{"compound": "Au2HgGeTeSSe2", "space_group": "P1, #1", "method": "r²SCAN", "remark": "doubtful: it relaxed to a cell whose proportions differ from the given one's by over 8%; without LO-TO splitting", "ω_max(Γ) [cm-1]": 349}
{"compound": "Cu2HgGeTe2SSe", "space_group": "Cm", "system": "+2.4% uniaxial strain along [001]", "method": "r²SCAN", "remark": "without LO-TO splitting", "ω_max(Γ) [cm-1]": 304}